First-principles data

* HfSSe in P6₃mc: DD-RSH-CAM computed band gap E_g 1.46 eV
* ideal beta-cristobalite silicon dioxide: PBEsol E − E(P41212) 10.02 meV/atom
* AsW in P4/nmm: HSE06 (remark: doubtful: it includes the strain energy of another functional's geometry) E_f 0.10 eV atom⁻¹
* NbMn2Fe in P4/mmm, on the lattice of NbRu2Fe: PBEsol (remark: doubtful) magnetic moment per atom 1.28 Bohr magnetons per atom